compound	symmetry	system	theory	remark	result
InGaZnO4	P2/m	W on In's site next to a vacancy of Ga, Ga and Zn ordered in rows, charge -1, spin 1/2, on the In site with 6 O at a mean 2.19 Å, about C1 symmetry, nucleus: O with 1 W at 2.00 Å, 1 Ga at 2.09 Å and 2 In at 2.27 to 2.31 Å, 2.0 Å from the atom with the most spin	PBEsol on HSE06 geometries	sensitive to the k-mesh; the sign means little, as η is near 1	e²qQ/h for ¹⁷O 1.03 MHz
gaseous RuBr2(CO)	-	name: dibromo(carbonyl)ruthenium	G0W0@ωB97X-D3(BJ)//ωB97X-D3(BJ)	not checked against measurements	negative of the energy of occupied level 13 relative to vacuum, counted from the highest, degenerate levels grouped 13.5 eV; negative of the energy of occupied level 14 relative to vacuum, counted from the highest, degenerate levels grouped 16.9 eV; negative of the energy of occupied level 15 relative to vacuum, counted from the highest, degenerate levels grouped 16.9 eV; negative of the energy of occupied level 16 relative to vacuum, counted from the highest, degenerate levels grouped 19.9 eV; negative of the energy of occupied level 17 relative to vacuum, counted from the highest, degenerate levels grouped 23.7 eV; negative of the energy of occupied level 18 relative to vacuum, counted from the highest, degenerate levels grouped 35.7 eV
the first transition state in the aqueous cleavage of the Si-O bond of Si(OH)3-OAs(OH)2 (a cluster model of arsenic-doped oxide) by water (helped by NH3)	-	3 further explicit waters, etchant at 1 mol/L, associative path; at this point: Si-O forms and H transfer	ωB97M-V/SMD//B3LYP-D4	-	Wiberg bond index (WBI) for the Si-O bond to the departing group 0.70; intrinsic atomic orbital (IAO) charge on the Si center 1.84 e; leaving-oxygen IAO charge -0.98 e; Wiberg bond order (WBO) of the forming silicon–oxygen bond 0.40
a-In-Ga-O (cation ratio In:Ga = 1:5)	-	O atom (bonded to 3 Ga; 3.80 Å from the defect) at an O vacancy (charge 0; the missing O was bonded to 4 Ga; nearest metals Ga at 1.5 Å, Ga at 2.0 Å, Ga at 2.3 Å, Ga at 2.4 Å and Ga at 3.3 Å)	DFT-r2SCAN	not checked against measurements; a learned potential made the glass; with the core hole its sign may differ	initial-state O 1s binding energy relative to the average for oxygen in the defect-free film -0.87 eV; initial-state chemical shift of the O 1s XPS binding energy from the same atom's defect-free value 0.11 eV
surface reaction IrCl(CO)3_ads → IrCl(CO)2_ads + CO_ads on Ir(111) with an O precoverage of 7.8 × 10¹⁴ atoms/cm²	-	surface cell area 1.03 nm²	rev-vdW-DF2	this method missed its lab check on clean surfaces' barriers; the layer rearranges into a higher form than its reference, and a lower one may exist	barrier height from the adsorbed reactant to the transition state 0.38 eV; energy of the activated complex relative to the reactant in the gas phase -1.58 eV; transition-state destabilisation relative to the clean surface, both energies referenced to the gas (positive = less stable) 1.73 eV
hydroxylated α-Al2O3(1-102), with 4.1 terminal OH and 4.1 bridging OH per nm²	-	etch step HBr(g) → Br (on 1 Al) + H (on 1 O) (HBr splitting its H-Br bond, starting over Al and O), 1.22 nm² cell	HSE06-D3(BJ)//r²SCAN+rVV10	not checked against measurements	energy of reaction (infinitely separated reactants to product) -1.84 eV
monoclinic HfO2	P21/c	C on O's site next to In on Hf's site, charge 0, spin 1/2, on the O site with 3 Hf at a mean 2.08 Å, about C1 symmetry, nucleus: O with 2 Hf at 1.98 to 2.05 Å and 1 In at 2.16 Å, 2.78 Å from the atom with the most spin	DFT-HSE06	-	site-projected net spin of p character (PAW sphere) 0.011 electrons
added V atom in a-Ru37Ta37N26	-	relaxed from the largest voids, site-averaged	RPBE on r²SCAN geometries	the same calculation in r2SCAN missed its lab check; a learned potential made the glass; single hops understate the barrier to diffusion	migration barrier of the lowest-energy single hop, relative to its starting site 1.50 eV; transition-state solution energy for the easiest hop, relative to bulk vanadium 1.40 eV
O adatom on Mo(321) already carrying 3.6 N(CH3)2 species/nm²	-	surface cell area 1.11 nm²	RPBE//rev-vdW-DF2	the same calculation in rev-vdW-DF2 missed its lab check on clean surfaces	ΔEf [H2O(g)/H2(g) reference] -1.19 eV; ΔE_ads relative to the clean surface (positive = weaker adsorption) 0.23 eV
an O vacancy holding one H in amorphous Sn-Zn oxide (Sn:Zn = 1:2)	-	mean over sites	DFT-HSE06	a learned potential made the glass; not checked against measurements; leaves out levels buried in the valence band, so may be too shallow; some of its traps are shallow in r2SCAN, and may ionise in a larger cell	EKS − E_CBM for the filled defect level, q = -1 -1.03 eV
pristine Co(0001)	-	O atom (bonded to C, and to 2 Co of the surface) of intact adsorbed tBuCOOH, adsorbed at an areal density of 1.19/nm²	r²SCAN+rVV10	-	O–C bond length 1.25 Å; closest O–Co contact distance to the surface 2.07 Å; longest O–Co bond length to the surface 2.17 Å; vertical distance above the highest heavy atom of the adsorbate-free surface 1.8 Å
YAG (yttrium aluminium garnet)	Ia-3d, cubic	Sr replacing Y, each chemical potential set to the energy per atom of the pure element	DFT-HSE06	a hybrid suits this metal reservoir poorly; not checked against measurements	energy of defect formation with the Fermi level at the gap centre 3.25 eV; defect charge state q (EF at midgap) -1 e; E_form at the VBM (q = +1) 4.66 eV; E_form at the VBM (q = -1) 6.39 eV
α-cristobalite SiO2(101) with 4.9 single silanols per nm²	-	band of the O-H stretch of OH bonded to Si (one mode per cell) at the reacting site before the step O-MoOCl3* + H2O → O-MoOCl2(OH)* + HCl (earlier: MoOCl4 binds at O-H and loses Cl as HCl), 1.6 nm² cell	DFT-PBEsol	not checked against measurements	IR intensity per cell from the dynamic dipole normal to the surface 8.9 km/mol
pristine Pt(111)	-	Si atom (in C6H18N3Si; bonded to 3 N, and to Pt of the surface) of reacted SiH(NMe2)3 (split into C6H18N3Si (on Pt) and H (on Pt)), adsorbed at an areal density of 0.94/nm²	r²SCAN on r²SCAN+rVV10 geometries	other products may be lower	ground-state q_Bader(Si) 2.76 e; QTAIM charge of Si in the presence of the core hole, including the hole's charge 2.10 e; number of electrons gained by the adsorbate on core-hole formation from Bader analysis, which overestimates the charge transfer 1.29
a-In–Ga–Zn–O with cation ratio In:Ga:Zn = 3:1:1	-	O atom (bonded to 2 In and 1 Ga; to 3 In and 1 Ga without the defect; 2.32 Å from the defect) at an O vacancy (charge +2; the missing O was bonded to 2 In and 1 Ga; nearest metals Ga at 2.1 Å, In at 2.2 Å, In at 2.3 Å, In at 3.1 Å and Zn at 3.4 Å)	DFT-r2SCAN	such values missed their lab check; a learned potential made the glass	nuclear quadrupole coupling constant C_Q of ¹⁷O 4.96 MHz; ηQ 0.29
am-In2O3	-	In atom (bonded to 6 O at 2.11 to 2.58 Å), pristine structure from quench run 5	r²SCAN with semicore states	such values missed their lab check, which had only other elements; a learned potential made the glass	¹¹⁵In NQCC (C_Q) 228 MHz